Simulation summary

When KIrO4 in I4_1/amd, tetragonal is calculated with r2SCAN, the maximum on-site magnetic moment is 0.55 μB, the net magnetization is 0.00 T and the lowest energy among non-FM spin configurations, referenced to FM is -19 meV per magnetic atom. We ran r2SCAN on ZnBe3MoN4 in R3m and found that its net magnetization is 0.00 μB per atom. We ran r2SCAN on MnIr3 in R-3m, rhombohedral and found that its density is 18.77 g/cm³, its E_compound − E_competing phases is 79 meV per atom, its crystal binding energy relative to isolated atoms is 6.32 eV atom⁻¹ and its total density of states (TDOS) at E_F is 0.77 per eV per atom. When Sc4Ge4NO2F27 in P1, triclinic is calculated with r²SCAN+rVV10, the average volume per atom is 14.6 A^3/atom. When LiCuMn3Se4 in P-43m is calculated with r2SCAN, the bulk modulus is 52 GPa. We ran r²SCAN+DMFT at 600 K with a fixed double counting, paramagnetic on NbV5AuSn in Pmm2, orthorhombic (double counting: fixed, bands: r2scan, kelvin: 600) and found that its energy gap from paramagnetic DMFT is 0.0 eV, its largest long-lived local moment along one axis in paramagnetic DMFT is 0.55 μB and its largest instantaneous local magnetic moment along one axis from DMFT is 1.97 μB. When CuCrTiO4 in P2_1, monoclinic is calculated with r²SCAN+U, the formation enthalpy is -2.28 eV atom⁻¹. We ran r²SCAN linear response, Monte Carlo on Mn2Co5Sn in Amm2 (transition: Curie) and found that its Curie temperature from linear response is 1378 K. When CuMoO4-III in P-1, triclinic is calculated with r2SCAN, the density is 5.56 g/cm³, the E_compound − E_competing phases is -8 meV per atom and the crystal binding energy relative to isolated atoms is 5.11 eV atom⁻¹. We ran r2SCAN on Cr3WN4 in P-6m2, hexagonal and found that its net magnetization is 0.00 μB per atom. We ran r²SCAN+U on Nb2VO5 in Cc, monoclinic and found that its formation enthalpy is -2.67 eV atom⁻¹. When the (302) surface of Y2RhSb in Pnma is calculated with r2SCAN, the surface energy γ is 1.05 J m-2.